Computed values

Task: estimate the r²SCAN result for LiRhS2 (P-3m1).
Answer: NN Rh–S separation 2.39 Å and NN Li–S separation 2.63 Å

Task: estimate the r2SCAN+rVV10 result for monoclinic Hg₂BrF₃ (C2/m).
Answer: NN Hg–F separation 2.14 Å and NN Hg–Br separation 2.50 Å

Q: What does r²SCAN give for Cs7Au5O2 (Immm)?
A: The NN Au–O separation is 2.01 Å, the NN Cs–O separation is 2.82 Å and the NN Cs–Au separation is 3.60 Å.

Q: What does r²SCAN give for rhombohedral Co₃Ni₃Si₂ (R3m)?
A: The NN Co–Si separation is 2.37 Å, the NN Co–Ni separation is 2.39 Å and the NN Ni–Si separation is 2.40 Å.

Q: What does r²SCAN give for monoclinic BaCu₂(AsO₄)₂ (P2₁/c)?
A: The NN As–O separation is 1.69 Å, the NN Cu–O separation is 1.94 Å and the NN Ba–O separation is 2.75 Å.

Q: What does r²SCAN give for V2Fe2Co2GeSi (P-4m2)?
A: The NN Co–Si separation is 2.43 Å, the NN V–Co separation is 2.43 Å, the NN V–Fe separation is 2.44 Å and the NN Fe–Ge separation is 2.47 Å.

Task: estimate the r²SCAN result for monoclinic Na₂Tl₃OsO₆ (C2/m).
Answer: NN Os–O separation 1.88 Å, NN Na–O separation 2.37 Å and NN Tl–O separation 2.53 Å

Task: estimate the r2SCAN+rVV10 result for monoclinic Ca₃AsP (P2₁/c).
Answer: NN Ca–P separation 2.77 Å and NN Ca–As separation 2.99 Å